First-principles data

triclinic ordered W₀.₅Mo₀.₅ in P-1, no. 2 / r2SCAN / elastic constant (C45): -16.6 GPa / elastic constant (C46): -0.2 GPa / elastic constant (C56): 0.1 GPa